{"formula": "AlN(0001) with NH2 (θ = 3/4) and NH3 (θ = 1/4) coadsorbed on separate top-layer Al atoms", "case": "surface N atom (bonded to 3 H and Al; donating 2 H bonds to F, donating 2 H bonds to N; level with the adsorbate-free surface's top heavy atom) beside reacted hexafluorobutadiene (split into C4HF5 (with H from the slab, on N) and F (with no bond to the surface)), coverage 1.00 per nm²", "xc": "HSE06 ΔSCF on r2SCAN+rVV10 geometries", "remark": "its lab check passed, but had no case like this; the slab has an unscreened polarization field; the slab's own field lowers the top's lines by roughly 0.55 eV against the substrate's; other products may be lower", "N 1s core ionization energy (relative to the vacuum level of the surface with no adsorbate, calibrated using one experimental peak) [eV]": 402.51, "N 1s CLS relative to the substrate component [eV]": 1.75}
{"formula": "dehydrated amorphous SiO2 surface exposing strained silicon atoms and bearing 1.4 free OH groups per square nanometer", "case": "N atom (in C6H16NSi; bonded to 2 C and Si) of reacted SiH3(NiPr2) (split into C6H16NSi (on O) and H (on Si)), coverage 0.69 per nm²", "xc": "HSE06 ΔSCF on r2SCAN+rVV10 geometries", "remark": "its lab check passed, but had no case like this; one small patch, and a learned potential made the glass; the surface is metastable, as it has a lower form; other products may be lower", "N 1s core ionization energy (relative to the vacuum level of the surface with no adsorbate, calibrated using one experimental peak) [eV]": 403.58}
{"formula": "Si3N4 (amorphous, 4.3 NH2 + 4.3 NH per nm²)", "case": "surface N atom (bonded to 2 Si; accepting an H bond from N; 1.8 Å below the adsorbate-free surface's top heavy atom) beside intact adsorbed BuNH2, coverage 0.86 per nm²", "xc": "HSE06 ΔSCF on r2SCAN+rVV10 geometries", "remark": "its lab check passed, but had no case like this; one small patch, and a learned potential made the glass; the surface is metastable, as it has a lower form; a bond of the surface opens", "N 1s core ionization energy (relative to the vacuum level of the surface with no adsorbate, calibrated using one experimental peak) [eV]": 399.46, "N 1s CLS relative to the substrate component [eV]": -1.62}